Within LDA, zinc-blende GaN (space group F-43m) is found to have a computed maximum gap around the Fermi energy of 1.950 eV and a computed E_gap (HOMO-LUMO) of 1.950 eV. When it is measured, the band gap is 3.28 eV (zincblende).